the reaction CHCHC(CC)CHCHCC* + O* → CCHC(CC)CHCHCC* + OH* on Ru(0001)
functional: rev-vdW-DF2
length of the breaking C-H bond in the transition state: 1.48 Å
hydrogen-oxygen distance in the activated complex (bond being formed): 1.25 Å
TS imaginary mode frequency with a frozen slab (absolute value): 1571 1/cm
Bader charge on the adsorbate in the transition state (net): -2.55 e
zero-point energy correction to the forward activation energy: -0.12 eV

the reaction PhMe* + O* → cyclo[C(CH2)CHCHCHCHCH]* + OH* on Mo(110)
functional: rev-vdW-DF2
length of the breaking C-H bond in the transition state: 1.46 Å
hydrogen-oxygen distance in the activated complex (bond being formed): 1.20 Å
TS imaginary mode frequency with a frozen slab (absolute value): 1248 1/cm
Bader charge on the adsorbate in the transition state (net): -1.88 e
zero-point energy correction to the forward activation energy: -0.13 eV